Computed values

Within HSE12, S₂As₂O₉ (space group P2₁/c) (under 2 GPa) is found to have a calculated smallest direct gap of 6.577 eV.